GGA-PBEsol run on Sn2CGe [P-4m2] (remark: without LO-TO splitting) finished: highest zone-center phonon frequency = 475 cm-1